| formula | symmetry | method | remark | electron band mass [m0] |
|---|---|---|---|---|
| Ca1 Cl6 Li2 Mg1 | R3 | r2SCAN+D3(BJ) | doubtful | 1.30 |